DFT results

formula & case & functional & remark & result \\
\hline
rearranged model of OH-containing a-InGaZnO4 with HCl adsorbed at an areal density of 3.4 nm⁻² & reaction HCl(g) → HCl(surface, split or whole), 1.16 nm² cell & rev-vdW-DF2//r2SCAN+rVV10 & not checked against measurements; a rebuilt layer, which a real surface needn't reach; one patch of a glass that a learned potential made & mean differential reaction energy over the range from zero to this coverage -1.51 eV; mean energy change of the reaction on going from 1.7 nm⁻² to this coverage -1.31 eV \\
H-covered Cu(100) at a coverage of 15.8 H atoms/nm², starting from the clean surface & reaction 1/2 H2(g) → H(surface), 1.01 nm² cell & RPBE//r2SCAN+rVV10 & r2SCAN+rVV10 missed its lab check; a rebuilt layer, which a real surface needn't reach & mean differential reaction energy over the range from zero to this coverage 0.06 eV; mean energy change of the reaction on going from 11.8 nm⁻² to this coverage 0.33 eV \\
Br-covered Al(110) at a coverage of 6.7 Br atoms/nm², starting from the clean surface & reaction Br(g) → Br(surface), 0.90 nm² cell & rev-vdW-DF2//r2SCAN+rVV10 & r2SCAN+rVV10 missed its lab check & mean differential reaction energy over the range from zero to this coverage -3.20 eV \\
amorphous Si3N4 with NH2 and NH (rearranged, 1.7 NH2/nm² replaced by Br) & reaction NH2(surface) + 1/2 Br2(g) → Br(surface) + 1/2 N2(g) + H2(g), 1.16 nm² cell & r2SCAN+rVV10 & not checked against measurements; its edge-sharing tetrahedra may be unusually reactive; one patch of a glass that a learned potential made & mean differential reaction energy over the range from zero to this coverage 0.02 eV \\
Si(111), with one Cl on each top Si atom, after replacing 2.6 Cl per nm² by F & reaction Cl(surface) + HF(g) → F(surface) + HCl(g), 1.15 nm² cell & HSE06//r2SCAN+rVV10 & r2SCAN+rVV10 missed its lab check on metals & mean differential reaction energy over the range from zero to this coverage -0.23 eV; mean energy change of the reaction on going from 0.9 nm⁻² to this coverage -0.23 eV \\
initially bare wurtzite ZnO(10-10) with 4.5 O/nm² each replaced by 2 Br & reaction O(surface) + Br2(g) → 2 Br(surface) + 1/2 O2(g), 1.34 nm² cell & r2SCAN+rVV10 & not checked against measurements; a rebuilt layer, which a real surface needn't reach & mean differential reaction energy over the range from zero to this coverage -1.10 eV \\
initially bare monoclinic HfO2(-111), after adsorbing 0.8 HBr per nm² & reaction HBr(g) → HBr(surface, split or whole), 1.31 nm² cell & RPBE//r2SCAN+rVV10 & not checked against measurements & mean differential reaction energy over the range from zero to this coverage -1.28 eV \\
initially bare Si0.5Ge0.5(100), with buckled dimers (p(2×2)), after adsorbing 3.3 HCl per nm² & reaction HCl(g) → HCl(surface, split or whole), 1.23 nm² cell & r2SCAN+rVV10 & this method missed its lab check on metals; one random arrangement of the alloy & mean differential reaction energy over the range from zero to this coverage -2.56 eV; mean energy change of the reaction on going from 1.6 nm⁻² to this coverage -2.65 eV \\
N-covered Mo(100) at a coverage of 1.3 N atoms/nm², starting from the clean surface & reaction 1/2 N2(g) → N(surface), 0.79 nm² cell & r2SCAN+rVV10 & this method missed its lab check; r2SCAN+rVV10's magnetism here may be an artefact & mean differential reaction energy over the range from zero to this coverage -2.49 eV \\
4H-SiC(0001), with one H on each top Si atom, after adsorbing 12.2 O per nm² & reaction O(g) → O(surface), 0.98 nm² cell & rev-vdW-DF2//r2SCAN+rVV10 & r2SCAN+rVV10 missed its lab check on metals; a rebuilt layer, which a real surface needn't reach; on the hexagonally stacked one of this polytype's two terraces & mean differential reaction energy over the range from zero to this coverage -7.31 eV \\
hydroxylated α-Al2O3(0001) with 15.3 bridging OH/nm², after substitution of 0.7 OH/nm² by F & reaction OH(surface) + HF(g) → F(surface) + H2O(g), 1.37 nm² cell & rev-vdW-DF2//r2SCAN+rVV10 & not checked against measurements & mean differential reaction energy over the range from zero to this coverage -0.69 eV \\
HBr-adsorbed AlN(10-10) (surface density 3.2 HBr nm⁻², no preadsorbed species) & reaction HBr(g) → HBr(surface, split or whole), 0.93 nm² cell & HSE06//r2SCAN+rVV10 & not checked against measurements & mean differential reaction energy over the range from zero to this coverage -3.32 eV; mean energy change of the reaction on going from 2.2 nm⁻² to this coverage -3.02 eV \\